Calculations on tetragonal GeSiO4 [I41md] (-3% biaxial strain in the (001) plane) with GW (G0W0 from PBE) yield a calculated band gap of 6.18 eV.
Calculations on GeH2Br2 [C2/c] with r2SCANh yield a calculated band gap of 5.21 eV.
With HSE06, we obtain for tetragonal WPt4Ir3 [I4/mmm] a calculated band gap of 0.00 eV.
With LDA (VWN)+U, we obtain for a two-dimensional (2D) nanosheet of CrOCl (+1% uniaxial strain in its plane, at right angles to a shortest lattice vector) a calculated band gap of 1.60 eV.
With r2SCAN, we obtain for trigonal Rb2LiCrI6 [P-3m1] (-1.5% biaxial strain in the (0001) plane) a calculated band gap of 1.26 eV.
Calculations on rhombohedral Pb3HgSTe3 [R3m] with SCAN+rVV10 (remark: doubtful: the gap is so narrow that the bands may be crossed or inverted) yield a calculated band gap of 0.08 eV.
Calculations on C16H11ClO [P1] with RS-DDH yield a calculated band gap of 4.10 eV.
Calculations on rhombohedral Nb3VCrN5 [R3m] with HISS yield a calculated band gap of 0.00 eV.